First-principles data

* SiH3(NiPr2) on hydroxylated w-ZnO(0001) with 5.6 bridge-bonded OH per nm², associative (non-dissociative) adsorption at 0.92 nm⁻²: r²SCAN+rVV10 (remark: not checked against measurements; the slab has an unscreened polarization field; at best metastable, as a reacted form is lower in r2SCAN+rVV10; a bond of the surface opens) ΔE_ads (negative means binding) -1.49 eV
* a-In-Zn-O (cation ratio In:Zn = 1:5), Zn atom (bonded to 4 O; 3.51 Å from the defect) at an O vacancy (charge +2; the missing O was bonded to 4 Zn; nearest metals Zn at 1.9 Å, Zn at 2.2 Å, Zn at 2.5 Å, Zn at 2.5 Å and Zn at 3.3 Å): HSE06 on r²SCAN geometries (remark: such values missed their lab check; a learned potential made the glass) ⁶⁷Zn quadrupolar coupling constant C_Q 17.1 MHz
* amorphous Ga-Zn oxide (Ga:Zn = 2:1), Ga atom (bonded to 4 O; 3.73 Å from the defect) (the higher in shift of 2 such) at an O vacancy holding one H (charge -1; as H on metal; the missing O was bonded to 3 Ga; nearest metals Ga at 1.6 Å, Ga at 1.7 Å, Ga at 2.2 Å, Zn at 3.3 Å and Ga at 3.5 Å): DFT-r2SCAN (remark: not checked against measurements; a learned potential made the glass; metals trap two of the electrons; without the cell's charged background, about 0.2 eV higher per unit of positive charge; with the core hole its sign may differ) Ga 1s binding energy shift without final-state effects, relative to the Ga average in the defect-free film -0.12 eV, Ga 1s BE shift (initial state only, same atom, defective minus pristine) -0.31 eV
* zincblende ZnSe (space group F-43m, cubic), Zn-site Sn (Sn(Zn)), total magnetic moment 1 μB for q = +1 and 0 μB for q = 0: DD-r²SCAN (+/0) donor level above the valence band 1.66 eV, (+/0) donor level below the conduction band 1.15 eV